DFT results

[r²SCAN+U] Bi₂MgMnO₆ (R3, No. 146): rms displacement along one axis at 0 K (Bi) = 0.032 Å, rms displacement along one axis at 0 K (Mg) = 0.048 Å, rms displacement along one axis at 0 K (Mn) = 0.034 Å, rms displacement along one axis at 0 K (O) = 0.057 Å
[r²SCAN+rVV10] Mg₂Cd₂Te₃Se (C2, No. 5): rms displacement along one axis at 0 K (Mg) = 0.063 Å, rms displacement along one axis at 0 K (Cd) = 0.048 Å, rms displacement along one axis at 0 K (Te) = 0.043 Å, rms displacement along one axis at 0 K (Se) = 0.047 Å
[r²SCAN+rVV10] CdSnSbP (Cc, No. 9): rms displacement along one axis at 0 K (Cd) = 0.047 Å, rms displacement along one axis at 0 K (Sn) = 0.040 Å, rms displacement along one axis at 0 K (Sb) = 0.041 Å, rms displacement along one axis at 0 K (P) = 0.051 Å
[r²SCAN+rVV10] Ba₂InAlSe₅ (Cmc2₁, No. 36): rms displacement along one axis at 0 K (Ba) = 0.041 Å, rms displacement along one axis at 0 K (In) = 0.044 Å, rms displacement along one axis at 0 K (Al) = 0.054 Å, rms displacement along one axis at 0 K (Se) = 0.046 Å
[r2SCAN meta-GGA] PtSi₃As₂ (P1, No. 1): rms displacement along one axis at 0 K (Pt) = 0.028 Å, rms displacement along one axis at 0 K (Si) = 0.046 Å, rms displacement along one axis at 0 K (As) = 0.037 Å
[r²SCAN+rVV10] GeF2 (P212121): rms displacement along one axis at 0 K (Ge) = 0.050 Å, rms displacement along one axis at 0 K (F) = 0.076 Å
[r2SCAN meta-GGA] Li2VO2(PO4) (Pna21): rms displacement along one axis at 0 K (Li) = 0.091 Å, rms displacement along one axis at 0 K (V) = 0.040 Å, rms displacement along one axis at 0 K (P) = 0.041 Å, rms displacement along one axis at 0 K (O) = 0.058 Å
[r2SCAN meta-GGA] zinc silicate-II: rms displacement along one axis at 0 K (Zn) = 0.042 Å, rms displacement along one axis at 0 K (Si) = 0.041 Å, rms displacement along one axis at 0 K (O) = 0.055 Å
[r²SCAN+U] manganite (manganese oxyhydroxide): rms displacement along one axis at 0 K (Mn) = 0.039 Å, rms displacement along one axis at 0 K (O) = 0.055 Å, rms displacement along one axis at 0 K (H) = 0.117 Å
[r2SCAN meta-GGA] Cu2ZnSiTe2S2 (C2): rms displacement along one axis at 0 K (Cu) = 0.052 Å, rms displacement along one axis at 0 K (Zn) = 0.049 Å, rms displacement along one axis at 0 K (Si) = 0.049 Å, rms displacement along one axis at 0 K (Te) = 0.038 Å, rms displacement along one axis at 0 K (S) = 0.050 Å
[r²SCAN+rVV10] C₆O₃N₆ (P6₃/m, No. 176): rms displacement along one axis at 0 K (C) = 0.064 Å, rms displacement along one axis at 0 K (O) = 0.073 Å, rms displacement along one axis at 0 K (N) = 0.078 Å
[r²SCAN+rVV10] Sr₂SiSe₄ (Ama2, No. 40): rms displacement along one axis at 0 K (Sr) = 0.050 Å, rms displacement along one axis at 0 K (Si) = 0.049 Å, rms displacement along one axis at 0 K (Se) = 0.046 Å
[r²SCAN+rVV10] Ag2TeSe2S (Cc): rms displacement along one axis at 0 K (Ag) = 0.056 Å, rms displacement along one axis at 0 K (Te) = 0.041 Å, rms displacement along one axis at 0 K (Se) = 0.048 Å, rms displacement along one axis at 0 K (S) = 0.059 Å
[r²SCAN+rVV10] HgO (P3221): rms displacement along one axis at 0 K (Hg) = 0.038 Å, rms displacement along one axis at 0 K (O) = 0.066 Å
[r2SCAN meta-GGA] AgCuVO₄ (I4̄, No. 82): rms displacement along one axis at 0 K (Ag) = 0.049 Å, rms displacement along one axis at 0 K (Cu) = 0.047 Å, rms displacement along one axis at 0 K (V) = 0.043 Å, rms displacement along one axis at 0 K (O) = 0.065 Å
[r²SCAN+rVV10] H₂SeO₄ (P2₁2₁2₁, No. 19): rms displacement along one axis at 0 K (H) = 0.134 Å, rms displacement along one axis at 0 K (Se) = 0.043 Å, rms displacement along one axis at 0 K (O) = 0.070 Å
[r2SCAN meta-GGA] SrTi₂O₅ (C2, No. 5): rms displacement along one axis at 0 K (Sr) = 0.045 Å, rms displacement along one axis at 0 K (Ti) = 0.039 Å, rms displacement along one axis at 0 K (O) = 0.059 Å
[r²SCAN+rVV10] Tl₂HgGeTe₄ (I4̄2m, No. 121): rms displacement along one axis at 0 K (Tl) = 0.051 Å, rms displacement along one axis at 0 K (Hg) = 0.047 Å, rms displacement along one axis at 0 K (Ge) = 0.045 Å, rms displacement along one axis at 0 K (Te) = 0.044 Å
[r2SCAN meta-GGA] LaTaN₃ (Cm, No. 8): rms displacement along one axis at 0 K (La) = 0.033 Å, rms displacement along one axis at 0 K (Ta) = 0.027 Å, rms displacement along one axis at 0 K (N) = 0.054 Å
[r2SCAN meta-GGA] yttrium carbonate (I2₁3, No. 199): rms displacement along one axis at 0 K (Y) = 0.037 Å, rms displacement along one axis at 0 K (C) = 0.054 Å, rms displacement along one axis at 0 K (O) = 0.066 Å
[r2SCAN meta-GGA] MgZnS₂ (Cm, No. 8): rms displacement along one axis at 0 K (Mg) = 0.059 Å, rms displacement along one axis at 0 K (Zn) = 0.048 Å, rms displacement along one axis at 0 K (S) = 0.052 Å
[r2SCAN meta-GGA] MgZn₂O₃ (Cc, No. 9): rms displacement along one axis at 0 K (Mg) = 0.050 Å, rms displacement along one axis at 0 K (Zn) = 0.043 Å, rms displacement along one axis at 0 K (O) = 0.054 Å
[r²SCAN+rVV10] InAlTe₃ (Cc, No. 9): rms displacement along one axis at 0 K (In) = 0.044 Å, rms displacement along one axis at 0 K (Al) = 0.056 Å, rms displacement along one axis at 0 K (Te) = 0.043 Å
[r²SCAN+rVV10] SnGeTe2 (Pm): rms displacement along one axis at 0 K (Sn) = 0.044 Å, rms displacement along one axis at 0 K (Ge) = 0.052 Å, rms displacement along one axis at 0 K (Te) = 0.042 Å
[r²SCAN+rVV10] Ag2In2Te3Se (C2): rms displacement along one axis at 0 K (Ag) = 0.056 Å, rms displacement along one axis at 0 K (In) = 0.045 Å, rms displacement along one axis at 0 K (Te) = 0.044 Å, rms displacement along one axis at 0 K (Se) = 0.047 Å
[r²SCAN+rVV10] SnSe2 (I-42d): rms displacement along one axis at 0 K (Sn) = 0.042 Å, rms displacement along one axis at 0 K (Se) = 0.051 Å
[r2SCAN meta-GGA] Cu₂ZnSiTe₃S (Cm, No. 8): rms displacement along one axis at 0 K (Cu) = 0.052 Å, rms displacement along one axis at 0 K (Zn) = 0.050 Å, rms displacement along one axis at 0 K (Si) = 0.050 Å, rms displacement along one axis at 0 K (Te) = 0.038 Å, rms displacement along one axis at 0 K (S) = 0.051 Å
[r²SCAN+rVV10] Ba2YGaTe5 (Cmc21): rms displacement along one axis at 0 K (Ba) = 0.042 Å, rms displacement along one axis at 0 K (Y) = 0.043 Å, rms displacement along one axis at 0 K (Ga) = 0.048 Å, rms displacement along one axis at 0 K (Te) = 0.042 Å
[r²SCAN+rVV10] CrTeS (P3m1, No. 156): rms displacement along one axis at 0 K (Cr) = 0.046 Å, rms displacement along one axis at 0 K (Te) = 0.040 Å, rms displacement along one axis at 0 K (S) = 0.051 Å
[r²SCAN+rVV10] AgAlGeSe₄ (I4̄, No. 82): rms displacement along one axis at 0 K (Ag) = 0.052 Å, rms displacement along one axis at 0 K (Al) = 0.053 Å, rms displacement along one axis at 0 K (Ge) = 0.043 Å, rms displacement along one axis at 0 K (Se) = 0.046 Å
[r2SCAN meta-GGA] CaLaO₂(O₂) (Cm, No. 8): rms displacement along one axis at 0 K (Ca) = 0.050 Å, rms displacement along one axis at 0 K (La) = 0.034 Å, rms displacement along one axis at 0 K (O) = 0.068 Å
[r²SCAN+U] CaV4O10 (Pmm2): rms displacement along one axis at 0 K (Ca) = 0.049 Å, rms displacement along one axis at 0 K (V) = 0.040 Å, rms displacement along one axis at 0 K (O) = 0.061 Å